Within r2SCAN+rVV10 shifted to the HSE06 gap, Sr2ScInSe5 (Cmc2_1) is found to have a refractive index in the long-wavelength limit of 2.56, a clamped-ion dielectric permittivity ε(∞) of 6.56, a n at 589 nm of 2.81, a long-wavelength birefringence of 0.066, a refractive-index anisotropy at 589 nm of 0.113 and a direct optical absorption onset E_onset at 1 μm⁻¹ of 2.40 eV.
CH6N2OS (P2_1/c) was studied in r2SCAN+rVV10 shifted to the HSE06 gap, where its refractive index in the long-wavelength limit equals 1.74, its clamped-ion dielectric permittivity ε(∞) equals 3.04, its n at 589 nm equals 1.78, its long-wavelength birefringence equals 0.145, its refractive-index anisotropy at 589 nm equals 0.162 and its V-number equals 30.
Within r2SCAN+U shifted to the HSE06 gap, Mg2Co3O8 (P-1) is found to have a refractive index in the long-wavelength limit of 2.57, a clamped-ion dielectric permittivity ε(∞) of 6.60, a n at 589 nm of 2.89, a long-wavelength birefringence of 0.359, a refractive-index anisotropy at 589 nm of 0.563 and a direct optical absorption onset E_onset at 1 μm⁻¹ of 2.55 eV.
Within r2SCAN+rVV10 shifted to the HSE06 gap, CrO2Cl2 (P2_1) is found to have a refractive index in the long-wavelength limit of 2.05, a clamped-ion dielectric permittivity ε(∞) of 4.21, a n at 589 nm of 2.17, a long-wavelength birefringence of 0.022, a refractive-index anisotropy at 589 nm of 0.069 and a V-number of 11.
Within r2SCAN+rVV10 shifted to the HSE06 gap, C8H6N2O5W (P-1) is found to have a refractive index in the long-wavelength limit of 2.02, a clamped-ion dielectric permittivity ε(∞) of 4.09, a n at 589 nm of 2.16, a long-wavelength birefringence of 0.248, a refractive-index anisotropy at 589 nm of 0.335 and a V-number of 9.6.
Within r2SCAN+U shifted to the HSE06 gap, PbFeF5 (C2/c) is found to have a refractive index in the long-wavelength limit of 1.65, a clamped-ion dielectric permittivity ε(∞) of 2.73, a n at 589 nm of 1.69, a long-wavelength birefringence of 0.048, a refractive-index anisotropy at 589 nm of 0.055 and a V-number of 28.
Within r2SCAN shifted to the HSE06 gap, CaUO2(SeO3)2 (P-1) is found to have a refractive index in the long-wavelength limit of 1.86, a clamped-ion dielectric permittivity ε(∞) of 3.48, a n at 589 nm of 1.91, a long-wavelength birefringence of 0.077, a refractive-index anisotropy at 589 nm of 0.089 and a V-number of 29.
Within r2SCAN shifted to the HSE06 gap, CaMg5As4 (P-3m1) is found to have a refractive index in the long-wavelength limit of 2.91, a clamped-ion dielectric permittivity ε(∞) of 8.44, a n at 589 nm of 3.33, a long-wavelength birefringence of 0.093, a refractive-index anisotropy at 589 nm of 0.234 and a direct optical absorption onset E_onset at 1 μm⁻¹ of 2.27 eV.
Ac2FePuO8 (P-1) was studied in r2SCAN+U shifted to the HSE06 gap, where its refractive index in the long-wavelength limit equals 2.23, its clamped-ion dielectric permittivity ε(∞) equals 4.97, its n at 589 nm equals 2.38, its long-wavelength birefringence equals 0.289, its refractive-index anisotropy at 589 nm equals 0.350 and its direct optical absorption onset E_onset at 1 μm⁻¹ equals 2.67 eV.
CaGaF5 (P2_12_12_1) was studied in r2SCAN shifted to the HSE06 gap, where its refractive index in the long-wavelength limit equals 1.45, its clamped-ion dielectric permittivity ε(∞) equals 2.10, its n at 589 nm equals 1.46, its long-wavelength birefringence equals 0.001, its refractive-index anisotropy at 589 nm equals 0.001 and its V-number equals 100.
C10H21NO7 (P21) was studied in r2SCAN+rVV10 shifted to the HSE06 gap, where its refractive index in the long-wavelength limit equals 1.57, its clamped-ion dielectric permittivity ε(∞) equals 2.45, its n at 589 nm equals 1.58, its long-wavelength birefringence equals 0.053, its refractive-index anisotropy at 589 nm equals 0.058 and its V-number equals 69.
C16H14CaO8 (C2/c) was studied in r2SCAN+rVV10 shifted to the HSE06 gap, where its refractive index in the long-wavelength limit equals 1.72, its clamped-ion dielectric permittivity ε(∞) equals 2.97, its n at 589 nm equals 1.77, its long-wavelength birefringence equals 0.321, its refractive-index anisotropy at 589 nm equals 0.363 and its V-number equals 20.
Within r2SCAN shifted to the HSE06 gap, MgScGaS4 (Pnma) is found to have a refractive index in the long-wavelength limit of 2.35, a clamped-ion dielectric permittivity ε(∞) of 5.52, a n at 589 nm of 2.47, a long-wavelength birefringence of 0.094, a refractive-index anisotropy at 589 nm of 0.124 and a V-number of 14.
KLiCa2Cl6 (R3) was studied in r2SCAN+rVV10 shifted to the HSE06 gap, where its refractive index in the long-wavelength limit equals 1.64, its clamped-ion dielectric permittivity ε(∞) equals 2.69, its n at 589 nm equals 1.66, its long-wavelength birefringence equals 0.005, its refractive-index anisotropy at 589 nm equals 0.005 and its V-number equals 47.
Within r2SCAN shifted to the HSE06 gap, Cs4V2O7 (C2/m) is found to have a refractive index in the long-wavelength limit of 1.79, a clamped-ion dielectric permittivity ε(∞) of 3.20, a n at 589 nm of 1.82, a long-wavelength birefringence of 0.086, a refractive-index anisotropy at 589 nm of 0.091 and a V-number of 32.
KAlTiO4 (P31c) was studied in r2SCAN shifted to the HSE06 gap, where its refractive index in the long-wavelength limit equals 1.67, its clamped-ion dielectric permittivity ε(∞) equals 2.79, its n at 589 nm equals 1.70, its long-wavelength birefringence equals 0.003, its refractive-index anisotropy at 589 nm equals 0.002 and its V-number equals 39.